- ordered Ba<sub>0.5</sub>Sr<sub>0.25</sub>Ca<sub>0.25</sub> in P4mm, neutral native barium interstitial, 32-atom cell, chemical potentials of the pure elements: r²SCAN+SOC (remark: doubtful: it includes the strain energy of another functional's geometry) formation energy 1.46 eV
- platinum dinitride (PtN<sub>2</sub>) in Pa-3, (001) facet, 12.0 Å slab: r2SCAN surface energy 2.29 J/m2
- ordered Cs<sub>0.6</sub>Li<sub>0.4</sub>Br in Cm: LC-ωPBE calculated largest eigenvalue gap in the neighborhood of the Fermi level 10.55 eV, calculated ε(lowest unoccupied) − ε(highest occupied) 10.55 eV
- Co<sub>5</sub>Cu<sub>2</sub> (100) in Immm, 3.7 Å slab: r2SCAN electronic density of states near the Fermi level (within about 0.2 eV) 0.744 states/eV per atom, DOS spin polarization near E<sub>F</sub> -71.45 %, max. atomic spin moment m<sub>s</sub> 2.080 μB